Computed values

Q: What does HSE06 on r²SCAN geometries give for a Ga atom (bonded to 5 O at 1.81 to 2.04 Å) in amorphous 1:3:2 indium-gallium-zinc oxide (defect-free, melt-quenched sample 7) (remark: such values missed their lab check; a learned potential made the glass)?
A: The C_Q(⁷¹Ga) is -15.8 MHz.

Q: What does DFT-r2SCAN give for Cu-site W at the symmetric tilt grain boundary with (101) boundary plane and [010] tilt axis in θ-CuAl2 (Γ = 1/0.92 atoms/nm²) (remark: not checked against measurements; a lower structure of the clean boundary exists)?
A: The Rice-Wang embrittlement energy per solute atom, signed negative for embrittlers and positive for cohesion enhancers, solute at its lowest-energy site on either fracture surface is 0.04 eV, the areal change in separation energy caused by the solute, for the most favorable site on either fracture surface is 0.01 J/m² and the segregation energy at the free surface for the solute in its preferred site on either fracture surface, zero at a substitutional site in bulk CuAl2 (negative = segregates) is -0.09 eV.

Q: What does HSE06-D3(BJ)//r²SCAN+rVV10 give for the reaction O-[C3H9Si]* + Ru(EtCp)2 → O-Ru(EtCp)* + [C3H9Si]EtCp (Ru(EtCp)2 = bis(ethylcyclopentadienyl)ruthenium) at a full inhibitor layer of (dimethylamino)trimethylsilane (bound by SiMe3(NMe2) + H* → SiC3H9* + C2H7N; 2.5 per nm²) on α-cristobalite SiO2(101) slab terminated by single silanols at a coverage of 4.9 nm⁻² (1.63 nm² of surface per supercell) (remark: not checked against measurements; from a constrained structure, not a true saddle)?
A: The ΔE‡ relative to the separated reactants is 4.68 eV and the reaction barrier from the adsorbed state is 5.36 eV.

Q: What does r²SCAN+rVV10 give for the etch step (*Ge)(*Si)SiF2 + HF(g) → (*Si)SiF3 + *GeH (HF breaking the Si-Ge back bond; once the site has reacted with 1 F2; Ge in place of one of the site's Si neighbours) on (2×1)-reconstructed Si(100) carrying one F on every dimer atom (periodic surface cell, 1.18 nm² in area)?
A: The ZPE correction to Ea (from the adsorbed state) is -0.11 eV, the difference in zero-point vibrational energy between the transition state and the separated reactants is -0.05 eV, the zero-point energy contribution to the adsorption energy prior to reaction is 0.06 eV and the zero-point energy correction to the reaction energy, from separated reactants to product is 0.03 eV.